Calculated properties

## Ta(110) with 1/4 ML of substitutional Pt in the topmost layer
RPBE results
remark: the added element's arrangement is assumed
workfunction: 4.29 eV

## a Si dangling bond (backed by three O) near the interface of SiO2 on Si(001), 3.1 Å into the amorphous SiO2 from interface 1, total charge 0, reaction: Si• + H2 → Si-H + H
LC-ωPBE + transition-state theory with a kT/h prefactor results
remark: one path at one site in one model; the products have a lower arrangement; the same calculation in HSE06 missed its lab check
common logarithm of the zero-point-corrected back-reaction rate in s⁻¹ at 125 °C: 9.8
common logarithm of the zero-point-corrected back-reaction rate in s⁻¹ at 400 °C: 11.3

## amorphous In-Ga-Zn-O (In:Ga:Zn = 10:1:1), O atom (bonded to 2 In and 1 Ga; 3.04 Å from the defect) at an O vacancy (charge 0; the missing O was bonded to 2 In and 1 Zn; nearest metals In at 1.7 Å, In at 1.9 Å, Zn at 2.1 Å, In at 3.4 Å and In at 3.5 Å)
HSE06 on r²SCAN geometries results
remark: such values missed their lab check; a learned potential made the glass; it may ionize in a larger cell
¹⁷O quadrupole coupling constant (C_Q): 3.94 MHz

## amorphous In-Ga-Zn-O (In:Ga:Zn = 3:1:1), O atom (bonded to 2 In, 1 Ga and 1 Zn; to 3 In and 1 Ga without the defect; 3.57 Å from the defect) at interstitial H (charge -1; as a hydroxyl; nearest metals Ga at 2.3 Å, In at 2.5 Å, In at 2.5 Å, In at 2.8 Å and Ga at 2.9 Å)
r2SCAN meta-GGA results
remark: not checked against measurements; a learned potential made the glass; it may ionize in a larger cell; metals trap two of the electrons, and in HSE06 such forms are almost never as stable as charge +1; includes a lasting rearrangement of the glass; without the cell's charged background, about 0.2 eV higher per unit of positive charge; with the core hole its sign may differ
initial-state O 1s core-level binding energy shift relative to the O average in the defect-free film: -0.46 eV
O 1s binding energy shift in the initial-state approximation, relative to the same atom without the defect: -0.80 eV